DFT results

Within SG4, WNbRe2Te8 (space group Imm2, orthorhombic) is found to have a calculated band gap E_g of 0.00 eV.

PdPtSi2 (space group P4mm) (+1% uniaxial strain along [100]) was studied in HSE03, where its calculated band gap E_g equals 0.00 eV.